According to r2SCAN, VWFe [P4/nmm] has a net moment of 0.5 μB/atom.
At the r²SCAN+U level, ZnCrP₂O₇ [P1̄] shows a net moment of 0.4 μB/atom.
According to r2SCAN, Li₃Sr₃Ni₄N₄ [Immm] has a net moment of 0.0 μB/atom.
According to r2SCAN, Ba₂CrN₃ [Cmcm] has a net moment of 0.0 μB/atom.
According to r2SCAN, LiEu₂Pd₄Si₃ [P4̄m2] has a net moment of 0.0 μB/atom.
At the r²SCAN+U level, Cs₂LiFe₃F₁₂ [R3̄m] shows a net moment of 0.3 μB/atom.
According to r2SCAN, BaCuMgF7 [P21/c] has a net moment of 0.0 μB/atom.
At the r2SCAN level, Fe₃Co [R3̄m] shows a net moment of 2.5 μB/atom. Experimentally, Fe3Co (phase not stated) has a saturation moment per atom of 2.5 μB (approximate peak value of Fe-Co alloys near this composition).
At the r²SCAN+rVV10 level, Nb₄H₃Se₂S₆ [P6̄m2] shows a net moment of 0.0 μB/atom.
According to r2SCAN, Fe₄Ni₃Si [Immm] has a net moment of 1.6 μB/atom.
At the r²SCAN+U level, TlCeCoF₆ [P3̄1c] shows a net moment of 0.4 μB/atom.
At the r²SCAN+rVV10 level, Rb₂PaSnTe₄ [P2/m] shows a net moment of 0.1 μB/atom.
At the r²SCAN+U level, BaLa2NiO5 [Immm] shows a net moment of 0.0 μB/atom.
According to r2SCAN, Sc₂Mg₂InGa [P6̄m2] has a net moment of 0.0 μB/atom.
At the r²SCAN+U level, lithium vanadium oxyfluoride [C2/m] shows a net moment of 0.0 μB/atom.
According to r2SCAN, SrNiRuP₂ [I4̄m2] has a net moment of 0.1 μB/atom.
According to r2SCAN, Fe₆Ga₅ [C2/m] has a net moment of 1.3 μB/atom.
At the r2SCAN level, Sc2AgAl3 [Fmmm] shows a net moment of 0.0 μB/atom.
At the r2SCAN level, ScFeAl5 [P4/mmm] shows a net moment of 0.0 μB/atom.
At the r2SCAN level, Mg₄MnPd₅ [P4/mmm] shows a net moment of 0.0 μB/atom.
At the r2SCAN level, AgNiSe₂ [R3̄m] shows a net moment of 0.0 μB/atom.
At the r2SCAN level, Sc₃SiC [P4/mbm] shows a net moment of 0.0 μB/atom.
According to r²SCAN+U, Ac₄Co₃FeO₁₂ [P1̄] has a net moment of 0.5 μB/atom.
According to r2SCAN, Ta₃MnFe₂ [Cmmm] has a net moment of 0.3 μB/atom.
At the r2SCAN level, Ti₄CN [P2/m] shows a net moment of 0.2 μB/atom.
At the r2SCAN level, VSn [P6/mmm] shows a net moment of 0.2 μB/atom.
According to r²SCAN+rVV10, C22H22CoN8O6S2 [P-1] has a net moment of 0.0 μB/atom.
At the r²SCAN+rVV10 level, C14H28MnN2O12S2 [P-1] shows a net moment of 0.1 μB/atom.
At the r²SCAN+rVV10 level, Rb₃PaU₂Te₆ [C2/m] shows a net moment of 0.0 μB/atom.
At the r2SCAN level, Mn₂IrPt₅ [Pbam] shows a net moment of 1.1 μB/atom.
At the r2SCAN level, manganese metal [P4₁32] shows a net moment of 0.0 μB/atom.
According to r2SCAN, Ni₅Pt₄Cu₄ [I4/m] has a net moment of 0.4 μB/atom.